Computed values

[r²SCAN+U, quasi-harmonic to first order] rhombohedral Ni5Sr6O15 (R32, No. 155): orientation-averaged CLTE at 300 K calculated with r²SCAN+U = 11.7 ×10⁻⁶ K⁻¹, mean αL (r²SCAN+U, 300–1000 K) = 13.1 ×10⁻⁶ K⁻¹, mean Grüneisen coefficient at 300 K using Hubbard-corrected r2SCAN = 1.51, isochoric thermal pressure coefficient γV at 300 K from r2SCAN with a Hubbard U correction = 3.93 MPa/K, r2SCAN+U a-axis linear CTE at 300 K = 13.0 ×10⁻⁶ K⁻¹, axial thermal expansivity αb (r²SCAN+U, T = 300 K) = 13.0 ×10⁻⁶ K⁻¹
[r²SCAN+U, quasi-harmonic to first order] Mo2Si2O7 (P21/c): orientation-averaged CLTE at 300 K calculated with r²SCAN+U = 2.3 ×10⁻⁶ K⁻¹, mean αL (r²SCAN+U, 300–1000 K) = 3.5 ×10⁻⁶ K⁻¹, mean Grüneisen coefficient at 300 K using Hubbard-corrected r2SCAN = 0.48, isochoric thermal pressure coefficient γV at 300 K from r2SCAN with a Hubbard U correction = 1.12 MPa/K